Task: estimate the r2SCAN result for Th3Os2Ga2 (space group Immm).
Answer: magnetic moment 0.00 μB per atom